DFT results

With DFT-PBEsol, we obtain for Ag2CdSiSe4 (I-42m) (+1% [001] uniaxial strain) (remark: without LO-TO splitting) a highest optical phonon frequency at Γ of 401 cm-1.
With DFT-PBEsol, we obtain for In3GaAs3Bi (R3m) (remark: without LO-TO splitting) a highest optical phonon frequency at Γ of 239 cm-1.